Calculated properties

## triclinic PtBi5Ag18Se18 [P1, No. 1]
r2SCAN+rVV10 results
density: 7.83 g/cc
E_hull (compound itself excluded from the hull): 71 meV atom⁻¹
E_coh per atom: 3.14 eV/atom
N(EF): 0.17 per eV per atom

## A15 Mo3Os [Pm-3n], (211) surface
r2SCAN+rVV10 results
surface energy per unit area: 3.57 J m-2